According to PET-MAD-S 1.6+D3(BJ) (machine-learned potential), trigonal Tl₂Ga₂Se₃Te (P3m1) (ε_[112̄0] = -1.2%, uniaxial) has an energy relative to the unstrained cell of 0.708 meV/atom and a uniaxial stress, positive in tension of -0.667 GPa.